Calculated properties

With r2SCAN, we obtain for a neutral Co-on-Rh antisite (next to 2 Co and 10 Rh) in Rh₇Co (Fm3̄m, No. 225) (supercell of 32 atoms) (remark: not the ground state) a mean radial shift ⟨Δr⟩ of the defect's first neighbours (negative if inward) of -0.018 angstrom and a largest displacement of a host atom of 0.042 angstrom.
With r2SCAN, we obtain for the neutral Sr vacancy (site 1 of 2) in strontium orthogermanate (Sr₂GeO₄) (P2₁/m, No. 11) (supercell of 28 atoms) a mean radial shift ⟨Δr⟩ of the defect's first neighbours (negative if inward) of 0.244 angstrom and a largest displacement of a host atom of 0.697 angstrom.
With r2SCAN, we obtain for a neutral O vacancy in Fe4Cu3CdO12 (Im-3) (40-atom cell) a mean radial shift ⟨Δr⟩ of the defect's first neighbours (negative if inward) of 0.077 angstrom and a largest displacement of a host atom of 0.185 angstrom.
Calculations on a neutral Ge-on-Rh antisite in La5Rh2Ge (Fmmm) (32-atom cell) with r2SCAN yield a mean radial shift ⟨Δr⟩ of the defect's first neighbours (negative if inward) of 0.062 angstrom and a largest displacement of a host atom of 0.171 angstrom.
Calculations on a neutral P vacancy (site 7 of 7) in In5GaAlP7 (R3m) (42-atom cell) with r2SCAN yield a mean radial shift ⟨Δr⟩ of the defect's first neighbours (negative if inward) of -0.296 angstrom and a largest displacement of a host atom of 0.361 angstrom.
With r2SCAN, we obtain for the neutral C vacancy (next to 1 Ta and 5 Ti) in Ti₅Ta₃C₄ (Cm, No. 8) (supercell of 24 atoms) a mean radial shift ⟨Δr⟩ of the defect's first neighbours (negative if inward) of 0.025 angstrom and a largest displacement of a host atom of 0.121 angstrom.
Calculations on a neutral W vacancy (site 2 of 3) in W3Mo (C2/m) (32-atom cell) with r2SCAN yield a mean radial shift ⟨Δr⟩ of the defect's first neighbours (negative if inward) of -0.016 angstrom and a largest displacement of a host atom of 0.038 angstrom.
Calculations on a neutral Te vacancy in Sb3Te2 (R-3m) (65-atom cell) with r2SCAN yield a mean radial shift ⟨Δr⟩ of the defect's first neighbours (negative if inward) of 0.060 angstrom and a largest displacement of a host atom of 0.163 angstrom.
Calculations on a neutral Co-on-Zn antisite in CoZnSnO₄ (Imma, No. 74) (supercell of 28 atoms) with PBEsol yield a mean radial shift ⟨Δr⟩ of the defect's first neighbours (negative if inward) of -0.027 angstrom and a largest displacement of a host atom of 0.108 angstrom.
Calculations on a neutral H vacancy in CeRuSiH (P4/nmm) (32-atom cell) with PBEsol yield a mean radial shift ⟨Δr⟩ of the defect's first neighbours (negative if inward) of 0.067 angstrom and a largest displacement of a host atom of 0.067 angstrom.
With r2SCAN, we obtain for the neutral Cu vacancy (site 3 of 7) in Cu₁₄ZnGe (Amm2, No. 38) (supercell of 48 atoms) a mean radial shift ⟨Δr⟩ of the defect's first neighbours (negative if inward) of -0.017 angstrom and a largest displacement of a host atom of 0.041 angstrom.
With r2SCAN, we obtain for the neutral Se vacancy (next to 3 Ge and 3 Sn) in Sn₃Ge₅Se₂Te₆ (Cm, No. 8) (supercell of 48 atoms) a mean radial shift ⟨Δr⟩ of the defect's first neighbours (negative if inward) of -0.400 angstrom and a largest displacement of a host atom of 1.859 angstrom.
Calculations on the neutral Te vacancy (4-fold site) in digallium pentatelluride (Ga₂Te₅) (C2/m, No. 12) (supercell of 35 atoms) with r2SCAN+D3(BJ) yield a mean radial shift ⟨Δr⟩ of the defect's first neighbours (negative if inward) of -0.241 angstrom and a largest displacement of a host atom of 0.246 angstrom.
Calculations on the neutral Ca vacancy (site 2 of 2) in Ca₄Mg₃H₁₄ (P31m, No. 157) (supercell of 63 atoms) with r2SCAN yield a mean radial shift ⟨Δr⟩ of the defect's first neighbours (negative if inward) of 0.175 angstrom and a largest displacement of a host atom of 0.321 angstrom.
Calculations on the neutral Te vacancy in ordered Cd₀.₅Hg₀.₅Te (P3₁21, No. 152) (supercell of 36 atoms) with r2SCAN yield a mean radial shift ⟨Δr⟩ of the defect's first neighbours (negative if inward) of -0.040 angstrom and a largest displacement of a host atom of 1.408 angstrom.
Calculations on a neutral Zn-on-Pt antisite (3-fold site) in Sr₃Pt₄Zn₄ (Immm, No. 71) (supercell of 33 atoms) with r2SCAN yield a mean radial shift ⟨Δr⟩ of the defect's first neighbours (negative if inward) of 0.000 angstrom and a largest displacement of a host atom of 0.099 angstrom.
With r2SCAN, we obtain for a neutral In-on-Ti antisite in TiPd₆In (P4/mmm, No. 123) (supercell of 32 atoms) a mean radial shift ⟨Δr⟩ of the defect's first neighbours (negative if inward) of 0.051 angstrom and a largest displacement of a host atom of 0.054 angstrom.
Calculations on the neutral Se vacancy (site 1 of 2) in ordered CdS₀.₇₅Se₀.₂₅ (R3m, No. 160) (supercell of 48 atoms) with r2SCAN yield a mean radial shift ⟨Δr⟩ of the defect's first neighbours (negative if inward) of -0.508 angstrom and a largest displacement of a host atom of 0.535 angstrom.
With r2SCAN, we obtain for a neutral Rh-on-Ir antisite in IrRh₃ (Pmmm, No. 47) (supercell of 32 atoms) a mean radial shift ⟨Δr⟩ of the defect's first neighbours (negative if inward) of 0.004 angstrom and a largest displacement of a host atom of 0.006 angstrom.
Calculations on a neutral Sc-on-Se antisite (site 2 of 3) in Sc₆Se₅S (C2/m, No. 12) (supercell of 36 atoms) with r2SCAN yield a mean radial shift ⟨Δr⟩ of the defect's first neighbours (negative if inward) of -0.031 angstrom and a largest displacement of a host atom of 0.502 angstrom.
Calculations on a neutral Ga-on-In antisite (site 2 of 2) in In₂GaAl₃Sb₆ (P1, No. 1) (supercell of 36 atoms) with r2SCAN yield a mean radial shift ⟨Δr⟩ of the defect's first neighbours (negative if inward) of -0.134 angstrom and a largest displacement of a host atom of 0.142 angstrom.
With r2SCAN, we obtain for a neutral N vacancy (5-fold site) in Ca2VN3 (Cmc21) (36-atom cell) a mean radial shift ⟨Δr⟩ of the defect's first neighbours (negative if inward) of 0.109 angstrom and a largest displacement of a host atom of 0.127 angstrom.
Calculations on the neutral Mg vacancy (13-fold site) in Mg₆YAg₄ (P6̄m2, No. 187) (supercell of 33 atoms) with r2SCAN yield a mean radial shift ⟨Δr⟩ of the defect's first neighbours (negative if inward) of -0.071 angstrom and a largest displacement of a host atom of 0.316 angstrom.
With r2SCAN, we obtain for the neutral Zn vacancy in Sc₃ZnO (Pm3̄m, No. 221) (supercell of 40 atoms) a mean radial shift ⟨Δr⟩ of the defect's first neighbours (negative if inward) of 0.040 angstrom and a largest displacement of a host atom of 0.040 angstrom.